Within rev-vdW-DF2//r²SCAN+rVV10, the reaction Ru(acac)3 → C15H20O6Ru* + H* (by C-H scission; Ru(acac)3 = tris(acetylacetonato)ruthenium) on bare W(110) surface (surface cell area 1.48 nm²) (remark: not checked against measurements) is found to have an adsorbed-product state energy with respect to the isolated reactants (with annealing of the surface) of -6.12 eV.